Calculated properties

MoVSeTe3 (C2/m, no. 12), two-dimensional (2D) nanosheet, layer count 1 by r2SCAN+rVV10 → net spin moment 0.16 μB/atom
Ti4Ir2Co intermetallic (R-3m, no. 166), (10-11) slab, t_film = 10.9 Å by r²SCAN (remark: doubtful) → net spin moment 0.09 μB/atom
TiHg intermetallic (P4/mmm, no. 123), (110) slab, t_film = 12.7 Å by GGA-PBEsol (remark: doubtful) → net spin moment 0.13 μB/atom
RbCuMnS2 (rubidium copper manganese sulfide) (I-4m2, no. 119) by HSE → net spin moment 1.00 μB/atom
MoCoSi (molybdenum cobalt silicide) (F-43m, no. 216), (110) slab, t_film = 7.8 Å by LDA → net spin moment 0.00 μB/atom
TiMnSb (titanium manganese antimonide) (P63/mmc, no. 194), (11-20) slab, t_film = 4.5 Å by LDA (remark: doubtful) → net spin moment 0.78 μB/atom
Ti6Al2C (titanium aluminum carbide) (Fm-3m, no. 225) by rev-vdW-DF2 → net spin moment 0.22 μB/atom
LiCrSe2, (11-20) film, about 7 Å thick ({110} on the underlying cubic axes), with Cu for the outermost Li by r²SCAN → net spin moment 0.75 μB/atom
RuNi8 intermetallic (I4/mmm, no. 139) by HSE12s → net spin moment 1.05 μB/atom
RePt3Fe4 intermetallic (Fmm2, no. 42) by GGA-PBEsol (remark: not the ground state; doubtful) → net spin moment 1.00 μB/atom
Ti5TaCo6 intermetallic (Cmmm, no. 65) by r²SCAN → net spin moment 0.53 μB/atom
RbCo2Se2 (rubidium cobalt selenide) (I4/mmm, no. 139), (101) slab, t_film = 7.4 Å by r²SCAN → net spin moment 0.71 μB/atom
NdCoGe2 (Cmcm) by r²SCAN → net spin moment 0.82 μB/atom
Co2ZnAl3 (P4/mmm), (110) surface, 8.1 Å film by HSEsol → net spin moment 0.40 μB/atom
CuGeO3 (P21/c), (010) surface, 10.1 Å film by HSE (remark: doubtful: two programs disagree under PBEsol) → net spin moment 0.20 μB/atom
KH2NiPO5 (Pmn21) by HSE → net spin moment 0.20 μB/atom
VCrRuGa intermetallic (F-43m, no. 216), (110) slab, t_film = 4.2 Å by r²SCAN (remark: doubtful) → net spin moment 0.52 μB/atom
Heusler MnCo2Si (Fm-3m) by GGA-PBEsol → net spin moment 1.25 μB/atom [measured: saturation moment per atom 1.27 μB]
MnCo2Ni (P4/mmm) by BEEF-vdW → net spin moment 1.70 μB/atom
perovskite calcium ruthenium trioxide by GGA-PBEsol → net spin moment 0.21 μB/atom
NiAu intermetallic (P4/nmm, no. 129), (001) slab, t_film = 6.9 Å by PBEsol+SOC → net spin moment 0.28 μB/atom
PdNiF2 (palladium nickel fluoride) (R-3m, no. 166), (11-20) slab, t_film = 8.6 Å by GGA-PBEsol → net spin moment 0.46 μB/atom
Co2P2O7 (P21/c), (010) surface, 4.8 Å film by r²SCAN (remark: not the ground state) → net spin moment 0.55 μB/atom
LaCr2SiGeC (P4mm, no. 99) by GGA-PBEsol → net spin moment 0.09 μB/atom